* Al1 Co1 Mn2 (#216): r2SCAN meta-GGA absorptance averaged over the solar spectrum in the opaque limit 47 %, visible light transmission (VLT) through a 10 nm film 18 %, average imaginary part of the interband relative permittivity (800–2500 nm) 19
* Cu2HgSnTe4 (I-42m): r2SCAN+rVV10 absorptance averaged over the solar spectrum in the opaque limit 63 %, visible light transmission (VLT) through a 10 nm film 44 %, spectral width of the indefinite-permittivity range 0.00 eV, average imaginary part of the interband relative permittivity (800–2500 nm) 8.6
* BaSrSb4 (Pm): r2SCAN+rVV10 absorptance averaged over the solar spectrum in the opaque limit 55 %, visible light transmission (VLT) through a 10 nm film 28 %, spectral width of the indefinite-permittivity range 0.00 eV, average imaginary part of the interband relative permittivity (800–2500 nm) 13
* Au2 Na1 Te2 Tl1 (#164): r2SCAN+rVV10 absorptance averaged over the solar spectrum in the opaque limit 64 %, visible light transmission (VLT) through a 10 nm film 41 %, spectral width of the indefinite-permittivity range 0.00 eV, average imaginary part of the interband relative permittivity (800–2500 nm) 8.6
* 6R-calcium digermanide (#166): r2SCAN meta-GGA absorptance averaged over the solar spectrum in the opaque limit 56 %, visible light transmission (VLT) through a 10 nm film 21 %, spectral width of the indefinite-permittivity range 0.00 eV, average imaginary part of the interband relative permittivity (800–2500 nm) 3.9
* Ge6 Lu4 Zn5 (#36): r2SCAN meta-GGA absorptance averaged over the solar spectrum in the opaque limit 48 %, visible light transmission (VLT) through a 10 nm film 16 %, spectral width of the indefinite-permittivity range 0.00 eV, average imaginary part of the interband relative permittivity (800–2500 nm) 22
* Mn2GeC (P63/mmc): r2SCAN meta-GGA absorptance averaged over the solar spectrum in the opaque limit 45 %, visible light transmission (VLT) through a 10 nm film 19 %, spectral width of the indefinite-permittivity range 0.00 eV, average imaginary part of the interband relative permittivity (800–2500 nm) 32
* HfPtGe (Pnma): r2SCAN meta-GGA absorptance averaged over the solar spectrum in the opaque limit 48 %, visible light transmission (VLT) through a 10 nm film 21 %, spectral width of the indefinite-permittivity range 0.00 eV, average imaginary part of the interband relative permittivity (800–2500 nm) 23